Computed values

* alpha-quartz silicon(IV) oxide, nitrogen–arsenic complex (N_O–As_Si), charge +1, spin 1/2, about C1 symmetry, nucleus: O with 1 Si at 1.67 Å and 1 As at 1.68 Å, 2.75 Å from the atom with the most spin: HSE06 smallest-magnitude principal value of the ¹⁷O hyperfine tensor -4.47 MHz, oxygen-17 hyperfine interaction tensor eigenvalue with the middle absolute value -4.82 MHz, principal component of A(¹⁷O) with the largest absolute value -19.6 MHz, core contribution to the ¹⁷O Fermi contact term 3.52 MHz
* monoclinic ZrO2 (P21/c), interstitial N, charge 0, spin 1/2, about C1 symmetry, nucleus: O with 3 Zr at 2.05 to 2.17 Å, 2.52 Å from the atom with the most spin: HSE06 (remark: this charge is never the stable one) smallest-magnitude principal value of the ¹⁷O hyperfine tensor -5.85 MHz, oxygen-17 hyperfine interaction tensor eigenvalue with the middle absolute value -6.06 MHz, principal component of A(¹⁷O) with the largest absolute value -30.4 MHz, core contribution to the ¹⁷O Fermi contact term 6.65 MHz
* corundum (aluminum(III) oxide), oxygen–oxygen complex (O_i–O_i), charge +2, spin 1, about C1 symmetry, nucleus: O with 1 O at 1.31 Å and 1 Al at 1.80 Å, part of the defect, 2.67 Å from the atom with the most spin: HSE06 smallest-magnitude principal value of the ¹⁷O hyperfine tensor 16.1 MHz, oxygen-17 hyperfine interaction tensor eigenvalue with the middle absolute value 17.6 MHz, principal component of A(¹⁷O) with the largest absolute value -80.5 MHz, core contribution to the ¹⁷O Fermi contact term 25.7 MHz
* HfZrO4 (Pc), interstitial H next to interstitial H, polar orthorhombic phase, Hf and Zr in alternate (001) planes, charge -1, spin 1/2, about C1 symmetry, nucleus: O with 2 Zr at 2.05 to 2.18 Å, 1 Hf at 2.10 Å and 1 H at 2.25 Å, 2.18 Å from the atom with the most spin: HSE06 (remark: this charge is never the stable one) smallest-magnitude principal value of the ¹⁷O hyperfine tensor -1.55 MHz, oxygen-17 hyperfine interaction tensor eigenvalue with the middle absolute value -1.89 MHz, principal component of A(¹⁷O) with the largest absolute value -16.2 MHz, core contribution to the ¹⁷O Fermi contact term 3.12 MHz